Simulation summary

a collision-limit estimate on PBE0-D3(BJ) predicts that the gas-phase reaction Co(CO)2(NO)(py) → Co(CO)2(NO) + pyridine (py: pyridine) (remark: not checked against measurements) has an upper bound on log10(k∞/s⁻¹) at 200 °C of 6.8, an upper bound on log10(k∞/s⁻¹) at 300 °C of 9.0 and an upper bound on log10(k∞/s⁻¹) at 400 °C of 10.5.

PBE0-D3(BJ) gives gaseous InF3(NH3) an In-F bond length (central atom to ligand) of 1.947 Å, an In-N bond length (central atom to ligand) of 2.264 Å, a q$_{IAO}$ of the central In of 1.62 e and a net atomic charge of the central indium atom by Bader partitioning of 2.05 e.

r²SCAN+rVV10 gives Si-doped wurtzite GaN with Si on 18.8% of cation sites and charge-compensating vacancies on 6.25% of cation sites (fully relaxed, single Ga$_{36}$Si$_9$N$_{48}$ SQS) (remark: not checked against measurements) a kt² of 1.9 %.

transition-state theory on optB88-vdW//r²SCAN+rVV10 predicts that the reaction Ru(tmm)(CO)3 → Ru(tmm)(CO)2* + CO (Ru(tmm)(CO)3 = tricarbonyl(trimethylenemethane)ruthenium) at a full inhibitor layer of aniline (bound by aniline + OH* → C6H6N* + H2O; 2.7 per nm²), less one molecule per cell, on a-TiO$_2$ with a surface OH coverage of 4.1 per nm² (lateral cell area 1.46 nm², under 10 Pa of gas) (remark: not checked against measurements; an unconfirmed saddle; one patch of a glass that a learned potential made; with estimated vibrations) has a log10 of the net turnover frequency in s⁻¹ at 150 °C, neglecting competing reactions of -8.2, a log10 of the net turnover frequency in s⁻¹ at 250 °C, neglecting competing reactions of -6.8 and a log10 of the net turnover frequency in s⁻¹ at 350 °C, neglecting competing reactions of -5.8.

DFT-PBEsol gives Gd,F-codoped t-HfO$_2$ (P42/nmc) with 6.25% Gd on the cation sublattice and 3.12% F on the anion sublattice (fully relaxed, single Hf$_{30}$Gd$_2$O$_{62}$F$_2$ SQS) (remark: not checked against measurements; the tetragonal cell is distorted, and is tetragonal only on average) a mean optical dielectric constant of 5.04.

DFT (LDA) predicts that In-doped m-ZrO$_2$ (P21/c), 6.25 cat% In, with 1.56% compensating O vacancies (fully relaxed, single Zr$_{30}$In$_2$O$_{63}$ SQS) has a mean static dielectric constant at fixed strain of 19.1, a lowest principal static dielectric constant at constant strain of 15.8, a median principal value of the static relative permittivity tensor, constant strain of 20.0 and a highest principal component of the static clamped-strain permittivity of 21.6.

DFT (LDA) gives wurtzite AlN with 8.33% Lu on the cation sublattice ((0001) monodomain film, in-plane biaxial strain -3%, a single quasi-random Al$_{44}$Lu$_4$N$_{48}$ configuration) (remark: the same calculation in r2SCAN+rVV10 missed its lab check) an out-of-plane d$_{33}$,f of a substrate-clamped film of 2.94 pm/V.

r²SCAN-D4//ωB97X-D3(BJ) predicts that the product complex of the gas-phase reaction MoF6 + Si(OH)(NH2)3 → Mo(OSi(NH2)3)F5 + HF (singlet; second reactant: a molecular model of a silanol on nitride; surface modeled: silicon nitride) (remark: not checked against measurements) has an enthalpy at 298 K with respect to the infinitely separated reactants of -76.8 kJ mol⁻¹.